Computed values

In₃PAs₂ (I4̄m2) was studied in DFT (PBE), where its lowest zone-center optical phonon frequency (negative if imaginary) equals 50.10 cm⁻¹.

Within DFT (PBEsol), AlGaSb₂ (P3m1) (-1.5% equibiaxial strain in (101̄0), other strain components zero) (remark: without LO-TO splitting) is found to have a maximum zone-center phonon frequency (no LO-TO splitting) of 336 cm⁻¹.